## (110)-oriented GaP surface, otherwise free of adsorbates, reaction H2(g) + Cl* → H* + HCl(g) (exchange with a surface group; the molecule's H atom bonds to the surface group's Cl atom, and the rest of the molecule stays on the surface) at a surface Ga atom, H* on a neighboring P, 1.25 nm² periodic cell
HSE06-D3(BJ)//r2SCAN+rVV10 results
remark: not checked against measurements; includes a rearrangement of the surface; that state lies past the path's highest saddle
initial-state adsorption energy ΔE$_{ads}$ (negative if energetically favourable): -0.17 eV

## clean Si(111)-2×2 with adatoms, reaction Si3H8(g) → Si3H7* + H* (dissociative adsorption; Si3H7 goes to the Si rest atom and H to the Si adatom) at an adatom and the nearest rest atom (bare Si and bare Si), 1.54 nm² cell
RPBE//r2SCAN+rVV10 results
remark: not checked against measurements
binding energy before reaction (negative if bound): 0.25 eV
reaction energy from separated reactants to product: -1.18 eV

## YF$_{3}$(010) surface, ligand transfer F* + AlCl(CH3)2 → Cl* + AlF(CH3)2, which hands Cl to a top Y atom (originally bonded to 8 F), A = 1.66 nm² per surface cell
ωB97M-V//r2SCAN+rVV10 results
remark: not checked against measurements
initial-state adsorption energy E$_{ads}$ (negative values indicate binding): -1.56 eV
reaction energy ΔE = E(separated products) − E(separated reactants): -0.13 eV
energy change from the separated reactants to the products as adsorbed, desorption not included: -2.06 eV
energy change on desorption of the gaseous product: 1.93 eV

## α-cristobalite SiO$_{2}$(101) with 4.9 F atoms per nm², ligand transfer F* + Sn(CH3)4 → CH3* + SnF(CH3)3, which hands CH3 to a top Si atom (originally bonded to 3 O and 1 F), A = 1.63 nm² per surface cell
RPBE//r2SCAN+rVV10 results
remark: not checked against measurements
initial-state adsorption energy E$_{ads}$ (negative values indicate binding): 0.36 eV
reaction energy ΔE = E(separated products) − E(separated reactants): 0.20 eV
energy change from the separated reactants to the products as adsorbed, desorption not included: 0.52 eV
energy change on desorption of the gaseous product: -0.32 eV

## hydroxylated monoclinic HfO$_{2}$ ($\bar{1}$11) with terminal and bridging OH densities of 2.3 and 2.3 nm⁻² respectively, reaction O-SiH(NMe2)2* + H2O → O-SiH(NMe2)(OH)* + HNMe2 (co-reactant's ligand exchange; following O-H* + SiH(NMe2)3 → O-SiH(NMe2)2* + HNMe2; the grafted Si is bonded to one O of the surface), lateral cell size 1.31 nm²
r2SCAN+rVV10 results
remark: not checked against measurements
initial-state adsorption energy ΔE$_{ads}$ (negative if energetically favourable): -1.42 eV
reaction energy after byproduct desorption, relative to the separated reactants: -1.15 eV

## hydroxyl-covered β-Ga$_{2}$O$_{3}$(010) surface bearing 5.8 terminal and 5.8 bridging OH groups nm⁻², reaction O-GaMe2* + OH → O-GaMe(OH)* + Me (ligand's substitution by a radical; following O-H* + GaMe3 → O-GaMe2* + CH4; the grafted Ga is bonded to one O and one OH of the surface), lateral cell area of 1.37 nm²
HSE06-D3(BJ)//r2SCAN+rVV10 results
remark: not checked against measurements; an electron probably moves on adsorption; the surface has already gained unpaired spins
binding energy before reaction (negative if bound): -1.61 eV

## Ge(111):H (1 H per top Ge), etch step (*Ge)SiF3 + HF(g) → *GeH + SiF4(g) (HF breaking the last Si-Ge back bond), 1.25 nm² slab model
rev-vdW-DF2//r2SCAN+rVV10 results
remark: not checked against measurements
binding energy of the reactant to the surface (negative if bound): -0.20 eV
reaction energy ΔE$_{r}$ (free reactants → free products): -0.93 eV
energy of reaction from infinitely separated reactants to surface-bound products prior to desorption: -1.08 eV
E$_{des}$ of the gaseous product: 0.16 eV

## fluorinated α-Al$_{2}$O$_{3}$(0001) with 10.2×10¹⁴ F/cm², ligand transfer F* + HCOOH → HCOO* + HF, which hands HCOO to a top Al atom (originally bonded to 2 O and 2 F), A = 1.37 nm² per surface cell
rev-vdW-DF2//r2SCAN+rVV10 results
remark: not checked against measurements; the starting site has a lower form
initial-state adsorption energy E$_{ads}$ (negative values indicate binding): -1.50 eV
reaction energy ΔE = E(separated products) − E(separated reactants): -0.22 eV
energy change from the separated reactants to the products as adsorbed, desorption not included: -1.06 eV
energy change on desorption of the gaseous product: 0.84 eV

## hydroxylated rutile SnO2(110), with 4.7 terminal OH and 4.7 bridging OH per nm², reaction O-H* + InEt3 → O-InEt2* + C2H6 (first ligand exchange), 1.29 nm² cell
HSE06-D3(BJ)//r2SCAN+rVV10 results
remark: not checked against measurements; charge probably enters the slab's conduction band, so it's sensitive to the k-mesh and method; sensitive to the slab's thickness
binding energy before reaction (negative if bound): -1.11 eV

## hydroxylated (111) surface of bixbyite-type In$_{2}$O$_{3}$, bearing 3.4 bridging OH groups per square nanometre, reaction O-H* + SiH2(NEt2)2 → O-SiH2(NEt2)* + HNEt2 (first ligand exchange), lateral cell area of 1.78 nm²
rev-vdW-DF2//r2SCAN+rVV10 results
remark: not checked against measurements; a more strongly bound state lies off this path
binding energy before reaction (negative if bound): -0.95 eV

## fluorinated wurtzite ZnO (10$\bar{1}$0) surface with an F coverage of 11.9 nm⁻², ligand transfer F* + B(OCH3)3 → OCH3* + BF(OCH3)2, which hands OCH3 to a top Zn atom (originally bonded to 4 F and 1 O), A = 1.34 nm² per surface cell
rev-vdW-DF2//r2SCAN+rVV10 results
remark: not checked against measurements; the surface is metastable, as it has a lower form
initial-state adsorption energy E$_{ads}$ (negative values indicate binding): -1.07 eV
reaction energy ΔE = E(separated products) − E(separated reactants): -0.23 eV
energy change from the separated reactants to the products as adsorbed, desorption not included: -0.31 eV
energy change on desorption of the gaseous product: 0.08 eV

## β-Si$_{3}$N$_{4}$(10$\bar{1}$0) (NH$_{2}$: 4.5 nm⁻², NH: 4.5 nm⁻²), etch step (*N)3Si(NH2) + HCl(g) → (*N)2SiCl(NH2) + *NH (HCl breaking the Si-N back bond), 1.32 nm² slab model
RPBE//r2SCAN+rVV10 results
remark: not checked against measurements; a proton is already shared or passed in the adsorbed state
binding energy of the reactant to the surface (negative if bound): -0.97 eV